Simulation summary

- monoclinic ZrO2, (Ta_Zr–C_O) defect complex, charge 0, spin 1/2, on the O site with 4 Zr at a mean 2.21 Å, about C1 symmetry, nucleus: Zr with 6 O at 2.04 to 2.31 Å and 1 C at 2.25 Å, 2.25 Å from the atom with the most spin: DD-PBE0 on HSE06 geometries (remark: hardly checked against measurements for such a metal; this charge is never the stable one; the isotropic part lacks core polarization) b(⁹¹Zr) (axial hf coupling, A∥ = a + 2b) -6.06 MHz
- HfZrO4 (space group #7), (H_i–Ga_Hf) defect complex, polar orthorhombic phase, Hf and Zr in alternate (001) planes, charge +1, spin 1/2, about C1 symmetry, nucleus: Zr with 7 O at 2.04 to 2.28 Å, 2.14 Å from the atom with the most spin: PBEsol on HSE06 geometries (remark: a lower, rearranged state exists; the isotropic part lacks core polarization) b(⁹¹Zr) (axial hf coupling, A∥ = a + 2b) -0.34 MHz